compound	system	theory	remark	result
Ge(110), with one H on each top Ge atom	etch step Br2(g) → Br (on a further Ge and a further Ge) + Br (on a further H), with the surface's Ge-Ge and Ge-H parted, which frees HBr (the first reaction of Br2 near the Ge-Ge back bond of (*Ge)(*GeH)2GeH), 1.36 nm² cell	HSE06-D3(BJ)//r²SCAN+rVV10	r2SCAN+rVV10 missed its lab check on barriers; another bond may react more easily	Ea (from the adsorbed state) 0.81 eV; ETS (relative to separated reactants) 0.43 eV; reverse barrier 0.99 eV
hydroxylated alpha-Al2O3 (0001) surface with 15.3 bridging OH groups per square nanometre	reaction Fe(CO)5 → Fe(CO)4* + CO (neutral ligand's displacement), 1.37 nm² simulation cell	rev-vdW-DF2//r²SCAN+rVV10	not checked against measurements	Ea from the adsorbed state 1.76 eV; TS energy vs. separated reactants 1.29 eV; energy barrier of the reverse surface reaction, from adsorbed products 0.74 eV; maximum uphill energy along the full pathway through desorption, from any state to any later one 1.76 eV
otherwise uncovered Si0.5Ge0.5(001)-2×1, commensurate with the silicon lattice at −2.0% strain	reaction Si2H5* → SiH2* + SiH3* (decomposition of an adsorbed fragment; the group's SiH3 moves to a surface Si atom that is two bonds from its site, and its Si atom bonds to a surface Ge atom that is two bonds from its site) at the two atoms of one dimer (Si-Si2H5 and Si-H), 2.36 nm² simulation cell	rev-vdW-DF2//r²SCAN+rVV10	r2SCAN+rVV10 missed its lab check on barriers; a lower path may exist; one random arrangement of the alloy; the reference surface isn't in its lowest form	activation energy from the start of the reaction path 1.77 eV
5-coordinated surface site of GaF3 (01-12)	ligand transfer F* + AlCl(CH3)2 → Cl* + AlF(CH3)2, which hands Cl to a top Ga atom (originally bonded to 5 F; already with 1 Cl in place of as many F), in-plane supercell area: 2.01 nm2	r²SCAN+rVV10	this method missed its lab check on barriers; a higher saddle may lie on the way; no saddle was found; other bonds change too; the ligand ends on another atom	activation energy from the initial state 1.81 eV
α-cristobalite SiO2(101) with a single-silanol surface concentration of 4.9 × 10¹⁴ cm⁻²	reaction O-SiH3* + HCOOH → O-SiH2(O2CH)* + H2 (co-reactant's ligand exchange; following O-H* + SiH3(NiPr2) → O-SiH3* + HNiPr2; the grafted Si is bonded to one O of the surface), computational cell spanning 1.63 nm^2	rev-vdW-DF2//r²SCAN+rVV10	r2SCAN+rVV10 missed its lab check on barriers	activation energy Ea measured from the adsorbed state 1.23 eV; energy of the transition state with respect to the infinitely separated reactants 0.50 eV; reverse energy barrier from the product state before desorption 1.37 eV
Si(100)-(2×1), with one H on each dimer atom	reaction Si-H* + CoCp(CO)2 → Si-Co(CO)2* + CpH (ligand exchange on a hydrogen-ended surface), 1.18 nm² cell	rev-vdW-DF2//r²SCAN+rVV10	not checked against measurements; the saddle covers only part of the step	Ea from the adsorbed state 1.25 eV; TS energy vs. separated reactants 0.86 eV; energy barrier of the reverse surface reaction, from adsorbed products 1.53 eV; maximum uphill energy along the full pathway through desorption, from any state to any later one 1.25 eV
β-Si3N4(0001) with 6.0 NH2 and 6.0 NH per nm²	reaction N-H* + B(OiPr)3 → N-B(OiPr)2* + iPrOH (first ligand exchange), 1.50 nm² cell	HSE06-D3(BJ)//r²SCAN+rVV10	r2SCAN+rVV10 missed its lab check on barriers; a higher saddle may lie on the way	activation energy Ea measured from the adsorbed state 1.46 eV; energy of the transition state with respect to the infinitely separated reactants 0.64 eV; reverse energy barrier from the product state before desorption 1.23 eV; maximum rise in energy from any state to a later one on the full reaction and desorption profile 1.46 eV
bare InP(110)	etch step *PH2 + *PH → *P + PH3(g) (PH3 forming from PH2 and a neighbouring PH; once the site has reacted with 3 HBr), 1.47 nm² cell	ωB97M-V//r²SCAN+rVV10	not checked against measurements; a higher saddle may lie on the way; the initial surface may have a lower form; the reference surface relaxed to a lower form; the saddle covers only a later part of the step	activation energy Ea 1.26 eV
H-covered InN(0001) surface	reaction SiH2Cl2(g) + H* → SiH2Cl* + HCl(g) (exchange with a surface group; the molecule's Cl atom bonds to the surface group's H atom, and the rest of the molecule stays on the surface) at a surface In atom, H-covered to 0.75 monolayer, 1.30 nm² periodic surface cell	RPBE//r²SCAN+rVV10	not checked against measurements; other bonds change too	activation energy from an intermediate 1.22 eV; TS energy vs. separated reactants 1.00 eV; reverse activation barrier with an intermediate as starting state 0.74 eV; maximum uphill energy along the full pathway through desorption, from any state to any later one 1.22 eV
otherwise clean AlAs(001)-c(4×4)β	reaction C2H5* → H* + C2H4(g) (β-hydride elimination; the group's β H atom goes to the As atom that bore the alkyl) at the two atoms of one dimer (As-C2H5 and bare As), central dimer of the block, 1.28 nm² surface cell	RPBE//r²SCAN+rVV10	not checked against measurements; other bonds change too; the surface rearranged as it relaxed	activation energy from the start of the reaction path 1.55 eV; energy barrier of the reverse surface reaction, from adsorbed products 0.52 eV
amorphous Si40C44H60 (SiC:H, [H] = 42 at.%)	reaction Si-H + HBr → Si-Br + H2 of one molecule with one Si-H bond, one 1.48 Å bond chosen as representative, whose attacked Si has 1 H, 1 C and 2 Si neighbours and whose leaving H has 1 Si	r²SCAN+rVV10	barely checked against measurements; the glass is a bond-switching model; other bonds change too; probably about 0.2 eV too low, to judge by coupled cluster on molecules; the highest of 2 saddles; the molecule is no longer intact at the start; a higher saddle may lie on the way	activation energy relative to the molecule's lowest-energy state next to the bond 1.98 eV
bare β-Ga2O3(010)	etch step (*F)(*O)2(*OH)GaF2 → the surface without it + GaF3(g) (GaF3 leaving; once the site has reacted with 3 HF), 1.37 nm² cell	rev-vdW-DF2//r²SCAN+rVV10	not checked against measurements; it's only for a move to another site; the saddle may be that of another motion; the surface is metastable, as it has a lower form	activation barrier 1.69 eV; backward activation energy Ea,b (adsorbed products as reference) 1.03 eV